Calculated properties

formula; space group; theory; result
monoclinic ordered Sn0.5Si0.125Ge0.375; No. 8; PBE; "ρ_calc 5.098 g/cm^3; mean nearest-neighbour distance 2.583 angstrom; a 16.13 angstrom; cell length b 4.364 angstrom; c-axis length 7.543 angstrom; ∠(a, c) of the conventional cell 117.8 degrees"
tetragonal B2AsN; No. 115; PBEsol; "ρ_calc 4.847 g/cm^3; mean nearest-neighbour distance 1.773 angstrom; average nearest-neighbor distance around As (CN = 4) 1.981 angstrom; average nearest-neighbor distance around N (CN = 4) 1.704 angstrom"